{"compound": "orthorhombic Ti4Pt4Pb3Si", "space_group": "No. 25", "method": "LC-ωPBE", "calculated VBM–CBM gap [eV]": 5.09}
{"compound": "rhombohedral LaHF2", "space_group": "No. 160", "method": "rVV10", "calculated VBM–CBM gap [eV]": 4.17}
{"compound": "tetragonal Zr2AlIn", "space_group": "No. 139", "method": "HISS", "calculated VBM–CBM gap [eV]": 0.00}
{"compound": "Hf2ZrS6", "space_group": "Cm", "method": "vdW-DF", "calculated VBM–CBM gap [eV]": 1.04}
{"compound": "B2NP", "space_group": "I-42d", "system": "at 1.5 GPa", "method": "AM05", "calculated VBM–CBM gap [eV]": 2.22}
{"compound": "tetragonal Ba2Pb2SbSe2Br", "space_group": "No. 139", "method": "LDA", "remark": "doubtful: the gap is so narrow that the bands may be crossed or inverted", "calculated VBM–CBM gap [eV]": 0.14}
{"compound": "orthorhombic TaW5", "space_group": "No. 65", "method": "vdW-DF3-opt1", "calculated VBM–CBM gap [eV]": 0.00}
{"compound": "orthorhombic Sb3GaN2As2", "space_group": "No. 38", "system": "at the lattice parameters of In3GaN2As2", "method": "r2SCAN+rVV10", "calculated VBM–CBM gap [eV]": 0.00}
{"compound": "orthorhombic Sc5SbBi4", "space_group": "No. 71", "method": "PBEsol", "calculated VBM–CBM gap [eV]": 0.00}
{"compound": "rhombohedral Al4PAs3", "space_group": "No. 160", "system": "under 4 GPa", "method": "LMBJ", "calculated VBM–CBM gap [eV]": 1.99}
{"compound": "YSbS3", "space_group": "P21/m", "method": "DD-r2SCANH", "calculated VBM–CBM gap [eV]": 1.51}
{"compound": "orthorhombic Hf2ZrTiN4", "space_group": "No. 65", "method": "PBEsol", "calculated VBM–CBM gap [eV]": 0.00}